Computed values

Task: estimate the DFT-HSE06 result for pyrophanite (manganese titanate) (R-3, No. 148).
Answer: calculated bandgap energy 3.70 eV